Calculated properties

InSb, (110) thin film, film thickness ~12 Å by PBE → ionization potential 4.53 eV
GaAlP2 in No. 156 by PBEsol → lattice constant a 3.846 Å, lattice constant c 6.333 Å, density 3.247 g/cm³, mean distance to the nearest neighbour 2.359 Å, shortest distance between two atoms 2.358 Å